compound; symmetry; case; functional; result; lab value
Ta₅Ru; C2/m, #12; -; DFT (r2SCAN); "mass density 16.24 g/cc; decomposition energy ΔEd (compound minus competing phases) -15 meV atom⁻¹; atomisation energy per atom 7.91 eV/atom; N(EF) 0.66 per eV per atom"; -
Mn₃Co₄Ge; P4/mmm, #123; -; DFT (r2SCAN); "mass density 8.55 g/cc; decomposition energy ΔEd (compound minus competing phases) 36 meV atom⁻¹; atomisation energy per atom 4.25 eV/atom; N(EF) 0.51 per eV per atom"; -
AgPb₁₁Sn₄Te₁₆; P1, #1; -; HSEsol; "mass density 7.90 g/cc; decomposition energy ΔEd (compound minus competing phases) 24 meV atom⁻¹"; -
Ni₂Al₃; I4/mmm, #139; -; DFT (r2SCAN); "mass density 5.28 g/cc; decomposition energy ΔEd (compound minus competing phases) 109 meV atom⁻¹; atomisation energy per atom 4.55 eV/atom; N(EF) 0.24 per eV per atom"; Ni2Al3 (P-3m1): density 4.9 g/cm³
AgIn₃As₂Se₂; P4̄m2, #115; -; r2SCAN+rVV10; "mass density 5.66 g/cc; decomposition energy ΔEd (compound minus competing phases) 11 meV atom⁻¹; atomisation energy per atom 3.25 eV/atom; N(EF) 0.00 per eV per atom"; -
Hf₁₅Ti₁₆MnAl₁₆; P3̄m1, #164; -; DFT (r2SCAN); "mass density 7.55 g/cc; decomposition energy ΔEd (compound minus competing phases) 36 meV atom⁻¹; atomisation energy per atom 5.15 eV/atom; N(EF) 0.76 per eV per atom"; -
double perovskite strontium yttrium ruthenate; -; -; DFT (r2SCAN); "mass density 5.60 g/cc; decomposition energy ΔEd (compound minus competing phases) -25 meV atom⁻¹; atomisation energy per atom 5.84 eV/atom"; -
Pb₁₅TiO₁₇; Pmm2, #25; -; DFT (r2SCAN); "mass density 8.78 g/cc; decomposition energy ΔEd (compound minus competing phases) 6 meV atom⁻¹; atomisation energy per atom 4.32 eV/atom"; -
Nb₂CS MAX phase; P6₃/mmc, #194; -; r2SCAN+rVV10; "mass density 6.96 g/cc; decomposition energy ΔEd (compound minus competing phases) 1 meV atom⁻¹; atomisation energy per atom 7.06 eV/atom; N(EF) 0.42 per eV per atom"; -
TlBiCu₁₆Hg₆Ge₈S₃₂; Cm, #8; NSP calculation; r2SCANh; mass density 5.44 g/cc; -
Ta₅C₄; I4/m, #87; NSP calculation; DFT (r2SCAN); "mass density 14.53 g/cc; atomisation energy per atom 8.46 eV/atom; N(EF) 0.313 per eV per atom"; -
Cs2LiRuI6; P-3m1; -; r2SCAN+rVV10; "mass density 5.00 g/cc; decomposition energy ΔEd (compound minus competing phases) 2 meV atom⁻¹; atomisation energy per atom 2.91 eV/atom"; -
GaSn2Bi; R3m; -; r2SCAN+rVV10; "mass density 6.43 g/cc; decomposition energy ΔEd (compound minus competing phases) 20 meV atom⁻¹; atomisation energy per atom 3.11 eV/atom; N(EF) 0.05 per eV per atom"; -
Mg₇OsBe₈Si₁₆P₃₂; P1, #1; -; r2SCANh; "mass density 2.62 g/cc; decomposition energy ΔEd (compound minus competing phases) 98 meV atom⁻¹"; -
ditantalum nitride; P3̄1m, #162; -; DFT (r2SCAN); "mass density 15.68 g/cc; decomposition energy ΔEd (compound minus competing phases) -107 meV atom⁻¹; atomisation energy per atom 7.89 eV/atom; N(EF) 0.29 per eV per atom"; "Ta2N (P63/mmc): cohesive energy 7.98 eV per atom (atomization enthalpy at 298 K, thermochemical cycle); Ta2N (hexagonal L'3, P63/mmc): density 15.86 g/cm³ (X-ray density)"
K₂GeTe₄; P2₁/c, #14; -; r2SCAN+rVV10; "mass density 4.28 g/cc; decomposition energy ΔEd (compound minus competing phases) 5 meV atom⁻¹; atomisation energy per atom 2.93 eV/atom"; K2GeTe4 (monoclinic): density 4.23 g/cm³ (directly measured)
4H-Ge; P63/mmc; -; DFT (r2SCAN); "mass density 5.27 g/cc; decomposition energy ΔEd (compound minus competing phases) 7 meV atom⁻¹; atomisation energy per atom 3.87 eV/atom"; "Ge (Fd-3m): density 5.323 g/cm³ (at STP); Ge (diamond structure, Fd-3m): cohesive energy 3.85 eV per atom (single crystal)"
Cs₂Cd₂Te₂S; C2/m, #12; -; r2SCAN+rVV10; "mass density 5.01 g/cc; decomposition energy ΔEd (compound minus competing phases) 8 meV atom⁻¹; atomisation energy per atom 2.76 eV/atom"; -
MnPd₆Bi; Fm3̄m, #225; -; DFT (r2SCAN); "mass density 11.66 g/cc; atomisation energy per atom 4.07 eV/atom"; -
Dy2Cd3; Cmcm; -; DFT (r2SCAN); "mass density 8.79 g/cc; decomposition energy ΔEd (compound minus competing phases) 34 meV atom⁻¹; N(EF) 0.70 per eV per atom"; -
RbNaCdO₂; C2/c, #15; -; r2SCAN+rVV10; "mass density 4.76 g/cc; decomposition energy ΔEd (compound minus competing phases) -15 meV atom⁻¹; atomisation energy per atom 3.15 eV/atom"; -
Hf₁₅Ge₁₆Sb; Cm, #8; -; DFT (PBEsol); "mass density 11.33 g/cc; decomposition energy ΔEd (compound minus competing phases) 90 meV atom⁻¹; N(EF) 0.24 per eV per atom"; -
Ba₃YB₉O₁₈; P6₃/m, #176; -; DFT (r2SCAN); "mass density 3.87 g/cc; decomposition energy ΔEd (compound minus competing phases) 8 meV atom⁻¹; atomisation energy per atom 6.71 eV/atom"; density 3.89 g/cm³ (calculated from X-ray cell)
Ba₅Re₃O₁₅I; P6₃cm, #185; -; r2SCAN+rVV10; "mass density 6.51 g/cc; decomposition energy ΔEd (compound minus competing phases) -98 meV atom⁻¹; atomisation energy per atom 5.88 eV/atom"; -